Simulation summary

monoclinic Cd3 Se3 Te1 Zn1 in Cm, no. 8, under 1.5 GPa
functional: HSE06
min. optical phonon freq. at Γ (imag. as negative): 29.85 cm-1